We ran DFT-PBEsol on YSeH [P-6m2, hexagonal] (under uniaxial strain of +2.4% in the [11-20] direction, other dimensions fixed) and found that its average distance from each atom to its closest neighbor is 2.434 Å, its minimum first-shell coordination distance d_min of Se is 2.907 Å and its d_max from Se to its first coordination shell is 2.950 Å.
We ran DFT-PBEsol on β-Sn [I41/amd] (+4.5% biaxial strain in the (001) plane, other dimensions held) and found that its average distance from each atom to its closest neighbor is 3.145 Å, its minimum first-shell coordination distance d_min of Sn is 3.145 Å and its d_max from Sn to its first coordination shell is 3.167 Å.
We ran DFT-PBEsol on NaBr [Fm-3m] (on the lattice of AgBr) and found that its average distance from each atom to its closest neighbor is 2.836 Å and its average distance from the Na site to its 6 nearest neighbors is 2.836 Å.
We ran DFT-PBEsol on antifluorite Li2Se [Fm-3m] (+1.5% biaxial strain in the (001) plane, other dimensions held) and found that its average distance from each atom to its closest neighbor is 2.601 Å, its minimum first-shell coordination distance d_min of Se is 2.601 Å and its d_max from Se to its first coordination shell is 2.601 Å.
When ZnSiN2 [R-3m, rhombohedral] (+1.6% biaxial strain parallel to (0001), zero out-of-plane strain) is calculated with DFT-PBEsol, the average distance from each atom to its closest neighbor is 2.006 Å, the minimum first-shell coordination distance d_min of Si is 1.936 Å and the d_max from Si to its first coordination shell is 1.936 Å.
We ran DFT-PBEsol on Pd2CuAu [P3m1, trigonal] (lattice fixed to that of Pd2CuIn) and found that its average distance from each atom to its closest neighbor is 2.650 Å and its average distance from the Au site to its 12 nearest neighbors is 2.818 Å.
We ran DFT-PBEsol on wurtzite MgO [P6_3mc, hexagonal] (lattice fixed to that of ZnO) and found that its average distance from each atom to its closest neighbor is 1.966 Å and its average distance from the Mg site to its 4 nearest neighbors is 1.971 Å.
When cubic SrF2 [Fm-3m] (+1.5% biaxial strain in the (110) plane, other dimensions held) is calculated with DFT-PBEsol, the average distance from each atom to its closest neighbor is 2.514 Å, the minimum first-shell coordination distance d_min of Sr is 2.514 Å and the d_max from Sr to its first coordination shell is 2.531 Å.
We ran DFT-PBEsol on L12 ScGa3 [Pm-3m] (on the lattice of ScAl3) and found that its average distance from each atom to its closest neighbor is 2.879 Å and its average distance from the Ga site to its 12 nearest neighbors is 2.879 Å.
We ran DFT-PBEsol on wurtzite AlN [P63mc] (+1% biaxial strain in the (10-10) plane, other dimensions held) and found that its average distance from each atom to its closest neighbor is 1.902 Å, its minimum first-shell coordination distance d_min of N is 1.902 Å and its d_max from N to its first coordination shell is 1.919 Å.
We ran DFT-PBEsol on VAl3 [I4/mmm] (on the lattice of AgAl3) and found that its average distance from each atom to its closest neighbor is 2.850 Å and its average distance from the V site to its 12 nearest neighbors is 2.854 Å.
When NbW3 [Pm-3m, cubic] (lattice fixed to that of NbIr3) is calculated with DFT-PBEsol, the average distance from each atom to its closest neighbor is 2.745 Å and the average distance from the W site to its 12 nearest neighbors is 2.745 Å.
When AlBN2 [R3m, rhombohedral] (-3% biaxial strain parallel to (11-20), zero out-of-plane strain) is calculated with DFT-PBEsol, the average distance from each atom to its closest neighbor is 1.600 Å, the minimum first-shell coordination distance d_min of Al is 1.770 Å and the d_max from Al to its first coordination shell is 1.828 Å.
We ran DFT-PBEsol on β-NiZn [Pm-3m] (on the lattice of NiAl) and found that its average distance from each atom to its closest neighbor is 2.478 Å and its average distance from the Zn site to its 8 nearest neighbors is 2.478 Å.
We ran DFT-r2SCAN on Li3Bi [Fm-3m, cubic] (lattice fixed to that of Li3Sb) and found that its average distance from each atom to its closest neighbor is 2.828 Å and its average distance from the Bi site to its 8 nearest neighbors is 2.828 Å.
We ran DFT-r2SCAN on TiGe [P6_3mc, hexagonal] (lattice fixed to that of SnGe) and found that its average distance from each atom to its closest neighbor is 2.639 Å and its average distance from the Ti site to its 4 nearest neighbors is 2.653 Å.
When zinc-blende GaSb [F-43m] (+2.4% biaxial strain in the (001) plane, other dimensions held) is calculated with DFT-PBEsol, the average distance from each atom to its closest neighbor is 2.689 Å, the minimum first-shell coordination distance d_min of Sb is 2.689 Å and the d_max from Sb to its first coordination shell is 2.689 Å.
We ran DFT-PBEsol on WRhCo2 [P4/mmm, tetragonal] (lattice fixed to that of TaRhCo2) and found that its average distance from each atom to its closest neighbor is 2.599 Å and its average distance from the W site to its 12 nearest neighbors is 2.606 Å.
When cubic K3Bi [Fm-3m, cubic] (lattice fixed to that of K3Sb) is calculated with DFT-PBEsol, the average distance from each atom to its closest neighbor is 3.637 Å and the average distance from the Bi site to its 8 nearest neighbors is 3.637 Å.
We ran DFT-PBEsol on WTiC [I-4m2] (on the lattice of WMoC) and found that its average distance from each atom to its closest neighbor is 2.001 Å and its average distance from the Ti site to its 3 nearest neighbors is 2.104 Å.
When CaF2-type PtGa2 (shear strain of +1.12% between the [110] and [001] directions) is calculated with DFT-PBEsol, the average distance from each atom to its closest neighbor is 2.560 Å, the minimum first-shell coordination distance d_min of Pt is 2.560 Å and the d_max from Pt to its first coordination shell is 2.567 Å.
We ran DFT-PBEsol on SrGaGeH [P3m1, trigonal] (+1.5% biaxial strain parallel to (0001), zero out-of-plane strain) and found that its average distance from each atom to its closest neighbor is 2.128 Å, its minimum first-shell coordination distance d_min of H is 1.746 Å and its d_max from H to its first coordination shell is 1.746 Å.
We ran DFT-PBEsol on GaBAs2 [P-4m2] (-3.6% uniaxial strain along [110], other dimensions held) and found that its average distance from each atom to its closest neighbor is 2.182 Å, its minimum first-shell coordination distance d_min of As is 2.121 Å and its d_max from As to its first coordination shell is 2.366 Å.
When Li3Sb [Fm-3m] (+5.4% shear strain between [001] and [110]) is calculated with DFT-r2SCAN, the average distance from each atom to its closest neighbor is 2.755 Å, the minimum first-shell coordination distance d_min of Sb is 2.753 Å and the d_max from Sb to its first coordination shell is 2.921 Å.